Computed values

With r2SCAN, we obtain for Sc3P2Te (space group P63/mmc) an ε2^inter(3 eV) of 12 and an ε2^inter(5 eV) of 8.9.
Calculations on C12H25NO5 (space group P1) with r2SCAN+rVV10 yield a hole mass mh at 8° off the b-axis of 1.5 m₀ and an effective hole mass along a direction tilted 8° from the normal to the b–c plane of 5.8 m₀.
With r2SCAN, we obtain for V2CuSb3 (space group P-4m2) a computed band gap of 0.00 eV.
With r2SCAN+rVV10, we obtain for NdSmGeI2 (space group P3m1) a basal-plane hole effective mass of 0.72 m₀ and a mh* (∥ c) of 7.6 m₀.